Task: estimate the PET-MAD-S 1.6 (machine-learned potential) result for tetragonal SnMgCs2Te4 (space group I-42m, tetragonal).
Answer: volume 40 Å³/atom

Q: What does LDA give for cubic AlSrBr6 (space group Fm-3m, cubic)?
A: The volume is 39 Å³/atom.